Within r2SCAN-D4//ωB97X-D3(BJ), the gas-phase dissociative ionization e⁻ + Al(OiPr)3 → Al(OiPr)2 + OiPr⁺ (rearranged) + 2 e⁻ (remark: not checked against measurements) is found to have a thermochemical threshold at 0 K of 10.41 eV.

the gas-phase dissociative ionization e⁻ + RhH(CO)2 → RhH(CO) + CO⁺ + 2 e⁻ was studied in B2GP-PLYP-D3(BJ)//ωB97X-D3(BJ) (remark: not checked against measurements), where its thermochemical threshold at 0 K equals 15.74 eV.

Within PBE0-D3(BJ)//ωB97X-D3(BJ), the gas-phase ion-pair formation e⁻ + ZnMe(OH) → ZnMe⁺ + OH⁻ + e⁻ (remark: not checked against measurements) is found to have a thermochemical threshold at 0 K of 9.93 eV.

the gas-phase dissociative electron attachment e⁻ + W(OMe) → W + OCH3⁻ was studied in ωB97M-V//ωB97X-D3(BJ) (remark: not checked against measurements; includes a large, rough spin-orbit shift; a ground state's spin is unsure), where its thermochemical threshold at 0 K equals 2.66 eV.

the H-loss channel forming AlH₂(AsH₃)⁻ in DEA to gaseous AlH₃(AsH₃) was studied in CCSD(T)//ωB97X-D3(BJ) (remark: not checked against measurements), where its thermochemical threshold at 0 K equals 2.63 eV.

Within r2SCAN-D4//ωB97X-D3(BJ), the gas-phase dissociative electron attachment e⁻ + MoCl4(OEt) → MoCl4⁻ + OEt (remark: not checked against measurements; a structure keeps a stray imaginary mode) is found to have a thermochemical threshold at 0 K of -0.19 eV.

Within r2SCAN-D4//ωB97X-D3(BJ), the Cl-loss channel forming ZrFCl₂⁻ in DEA to gaseous ZrFCl₃ (remark: not checked against measurements; a ground state's spin is unsure) is found to have a thermochemical threshold at 0 K of 3.94 eV.

the gas-phase dissociative electron attachment e⁻ + RhMeF2 → RhF2⁻ + CH3 was studied in ωB97M-V//ωB97X-D3(BJ) (remark: not checked against measurements), where its thermochemical threshold at 0 K equals -0.78 eV.

dissociative electron attachment to gas-phase ZrOCl₂ yielding O⁻ and ZrCl₂ was studied in B2GP-PLYP-D3(BJ)//ωB97X-D3(BJ) (remark: not checked against measurements), where its thermochemical threshold at 0 K equals 6.32 eV.

the gas-phase dissociative ionization e⁻ + V(OiPr)3 → V(OiPr)2 + OiPr⁺ (rearranged) + 2 e⁻ was studied in PBE0-D3(BJ)//ωB97X-D3(BJ) (remark: not checked against measurements), where its thermochemical threshold at 0 K equals 9.03 eV.

Within CCSD(T)//ωB97X-D3(BJ), the gas-phase dissociative electron attachment e⁻ + NbMe4 → NbMe3⁻ + CH3 (remark: not checked against measurements) is found to have a thermochemical threshold at 0 K of 2.12 eV.

the reaction Se(SiH₃)Cl(g) + e⁻ → SeCl(g) + SiH₃⁺(g) + 2e⁻ was studied in B2GP-PLYP-D3(BJ)//ωB97X-D3(BJ) (remark: not checked against measurements), where its thermochemical threshold at 0 K equals 11.00 eV.

Within B2GP-PLYP-D3(BJ)//ωB97X-D3(BJ), the gas-phase dissociative ionization e⁻ + Hf(SiH3)(OMe)3 → Hf(OMe)3 + SiH3⁺ + 2 e⁻ (remark: not checked against measurements) is found to have a thermochemical threshold at 0 K of 10.97 eV.

Within B2GP-PLYP-D3(BJ)//ωB97X-D3(BJ), the gas-phase dissociative electron attachment e⁻ + i-C3F7OCH3 → i-C3F7⁻ + OCH3 (parent molecule: heptafluoroisopropyl methyl ether) (remark: not checked against measurements) is found to have a thermochemical threshold at 0 K of 1.35 eV.

dissociative electron attachment to gas-phase RuF(OH) yielding F⁻ and Ru(OH) was studied in r2SCAN-D4//ωB97X-D3(BJ) (remark: not checked against measurements), where its thermochemical threshold at 0 K equals 2.02 eV.

the gas-phase dissociative ionization e⁻ + Si(NEtMe)(OMe)3 → Si(NEtMe)(OMe)2 + OCH3⁺ (rearranged) + 2 e⁻ was studied in r2SCAN-D4//ωB97X-D3(BJ) (remark: not checked against measurements), where its thermochemical threshold at 0 K equals 12.32 eV.

Within r2SCAN-D4//ωB97X-D3(BJ), GeH₂⁻ formation through loss of neutral C₂H₄ in DEA to gaseous GeH₂(C₂H₄) (remark: not checked against measurements) is found to have a thermochemical threshold at 0 K of -0.29 eV.

the gas-phase dissociative ionization e⁻ + SH(NEtMe) → SH⁺ + NEtMe + 2 e⁻ was studied in ωB97M-V//ωB97X-D3(BJ) (remark: not checked against measurements), where its thermochemical threshold at 0 K equals 12.90 eV.

the gas-phase dissociative electron attachment e⁻ + AlF3(CO) → AlF3⁻ + CO was studied in B2GP-PLYP-D3(BJ)//ωB97X-D3(BJ) (remark: not checked against measurements), where its thermochemical threshold at 0 K equals -0.31 eV.

the gas-phase dissociative ionization e⁻ + PtHMe3 → PtMe3 + H⁺ + 2 e⁻ was studied in B2GP-PLYP-D3(BJ)//ωB97X-D3(BJ) (remark: not checked against measurements), where its thermochemical threshold at 0 K equals 15.89 eV.

Within PBE0-D3(BJ)//ωB97X-D3(BJ), the gas-phase dissociative electron attachment e⁻ + GaMe2(nBu) → GaMe2 + nBu⁻ (remark: not checked against measurements) is found to have a thermochemical threshold at 0 K of 3.10 eV.

the gas-phase EI fragmentation Fe(PF₃) + e⁻ → [PF₃]⁺ + Fe + 2e⁻ was studied in PBE0-D3(BJ)//ωB97X-D3(BJ) (remark: not checked against measurements; a ground state's spin is unsure), where its thermochemical threshold at 0 K equals 11.46 eV.

Within ωB97M-V//ωB97X-D3(BJ), the gas-phase dissociative ionization e⁻ + IrCp(C2Me2)(CO) → IrCp(C2Me2)⁺ + CO + 2 e⁻ (C2Me2: 2-butyne) (remark: not checked against measurements) is found to have a thermochemical threshold at 0 K of 8.17 eV.

Within B2GP-PLYP-D3(BJ)//ωB97X-D3(BJ), neutral loss of O₂CH on electron ionization of gaseous BCl₂(O₂CH) (products: BCl₂⁺ + O₂CH + 2 e⁻) (remark: not checked against measurements) is found to have a thermochemical threshold at 0 K of 13.00 eV.